First-principles data

crystal	case	theory	remark	mean ICOHP of the intact back bonds to C before the modification (lifted surface Si bonded to 2 Cl of the added atoms) [eV]	mean ICOHP of the intact back bonds to C after the modification (lifted surface Si bonded to 2 Cl of the added atoms) [eV]
4H-SiC(0001), with one H on each top Si atom, after adsorbing 6.1 HCl per nm²	0.98 nm² cell	r²SCAN+rVV10	a rebuilt layer, which a real surface needn't reach; from a provisional projection; on the hexagonally stacked one of this polytype's two terraces	-7.02	-7.06